Computed values

Cl-covered Si(001)-2×1, reaction PH3(g) + Cl* → PH2* + HCl(g) (exchange with a surface group; the two bonds swap partners) at a surface Si atom, 2.36 nm² cell; HSE06-D3(BJ)//r²SCAN+rVV10 (remark: not checked against measurements; includes a rearrangement after desorption); overall activation energy, largest rise from any state to a later one, with desorption included: 0.88 eV
SiCl₂ on W(110); RPBE//rev-vdW-DF2 (remark: the same calculation in rev-vdW-DF2 missed its lab check on binding energies; some starts fell apart, so it may be short-lived); Gibbs free energy change on adsorption (harmonic) at 200 °C and 10 Pa: -0.82 eV; Gibbs free energy change on adsorption (harmonic) at 300 °C and 10 Pa: -0.56 eV; Gibbs free energy change on adsorption (harmonic) at 400 °C and 10 Pa: -0.31 eV
monoclinic HfO2 in P21/c, interstitial N, net spin 0 μB at charge -1 and 1 μB at charge -2; DD-r²SCAN (remark: a lower electronic state was found; one charge is never the lowest (negative U); the host also self-traps holes; such values missed their lab check); Eem^vert (h⁺ capture, initial q = -2): 1.68 eV
gas-phase reaction Sb(OtBu)3 → Sb(OH)(OtBu)2 + Me2C=CH2; transition-state theory on PBE0-D3(BJ) (remark: not checked against measurements); log10(k∞/s⁻¹) at 200 °C: -10.3; log10(k∞/s⁻¹) at 300 °C: -6.1; log10(k∞/s⁻¹) at 400 °C: -3.0